With DFT (r2SCAN), we obtain for BaHf3N4 (space group P63/mmc) a mean atoms-in-molecules (AIM) charge on Ba of 1.09 e, a mean atoms-in-molecules (AIM) charge on Hf of 2.19 e and a mean atoms-in-molecules (AIM) charge on N of -1.92 e. Calculations on In2Pd5Ca (space group I4/mmm) with DFT (r2SCAN) yield a mean atoms-in-molecules (AIM) charge on Ca of 1.36 e, a mean atoms-in-molecules (AIM) charge on Pd of -0.54 e and a mean atoms-in-molecules (AIM) charge on In of 0.67 e. Calculations on C12H10O2PbS2 (space group P21/c) with r²SCAN+rVV10 yield a mean atoms-in-molecules (AIM) charge on Pb of 1.12 e, a mean atoms-in-molecules (AIM) charge on H of 0.18 e, a mean atoms-in-molecules (AIM) charge on C of 0.04 e, a mean atoms-in-molecules (AIM) charge on O of -1.22 e and a mean atoms-in-molecules (AIM) charge on S of -0.47 e. Calculations on Sr2MgPd3Ge4 (space group P-4m2) with DFT (r2SCAN) yield a mean atoms-in-molecules (AIM) charge on Sr of 1.39 e, a mean atoms-in-molecules (AIM) charge on Mg of 1.53 e, a mean atoms-in-molecules (AIM) charge on Pd of -0.82 e and a mean atoms-in-molecules (AIM) charge on Ge of -0.47 e. With DFT (r2SCAN), we obtain for Nb4TiSr3O15 (space group Pc) a mean atoms-in-molecules (AIM) charge on Sr of 1.66 e, a mean atoms-in-molecules (AIM) charge on Ti of 2.33 e, a mean atoms-in-molecules (AIM) charge on Nb of 2.89 e and a mean atoms-in-molecules (AIM) charge on O of -1.26 e. With r²SCAN+rVV10, we obtain for C7H15BF3N3O3S (space group P-1) a mean atoms-in-molecules (AIM) charge on C of 0.67 e, a mean atoms-in-molecules (AIM) charge on H of 0.01 e, a mean atoms-in-molecules (AIM) charge on B of 1.92 e, a mean atoms-in-molecules (AIM) charge on O of -1.40 e, a mean atoms-in-molecules (AIM) charge on N of -1.32 e and a mean atoms-in-molecules (AIM) charge on S of 3.52 e. Calculations on Zn4PtY (space group Cmcm) with DFT (r2SCAN) yield a mean atoms-in-molecules (AIM) charge on Y of 1.70 e, a mean atoms-in-molecules (AIM) charge on Pt of -1.36 e and a mean atoms-in-molecules (AIM) charge on Zn of -0.09 e. With DFT (r2SCAN), we obtain for Bi4Ti5 (space group I4/m) a mean atoms-in-molecules (AIM) charge on Ti of 0.96 e and a mean atoms-in-molecules (AIM) charge on Bi of -1.20 e.